Computed values

According to LDA, ordered Sb₂Se₀.₅Te₂.₅ [Imm2] has a density of states within about 0.2 eV of the Fermi level of 0.654 states/eV per atom.